Computed values

crystal & space group & case & method & result \\
\hline
NaLiSrMgF$_6$ & #4 & - & r²SCAN, harmonic & r2SCAN-calculated lowest optical vibrational frequency at Γ (minus sign for imaginary modes) 75 cm^-1; highest zone-centre mode frequency from r²SCAN, neglecting LO–TO splitting 534 cm^-1; DFT (r2SCAN) frequency of the lowest-lying period-doubling lattice mode (imaginary taken as negative) 51 cm^-1; frequency of the leading phonon instability in r²SCAN (negative, 0 if no mode is unstable) 0 cm^-1; upper limit of the r2SCAN phonon spectrum 603 cm^-1; avg. phonon freq. (DFT, r2SCAN) 264 cm^-1 \\
ScSbTe$_3$ & #148 & (01-15) surface & r²SCAN+D4 & surface energy σ 0.36 J/m2 \\
radium uranium oxide (Ra$_2$U$_2$O$_7$) & #63 & - & r²SCAN+U & largest atom-resolved magnetic moment 0.91 Bohr magnetons; volume magnetization μ$_{0M}$ 0.00 T; energy by which FM order is favored over the best competing order -9 meV per magnetic atom \\
RuB & P-6m2 & spin-orbit: if heavy & anisotropic Eliashberg theory in r²SCAN & anisotropic Eliashberg Tc with the r2SCAN functional (incl. SOC correction, if any) 0.0 K \\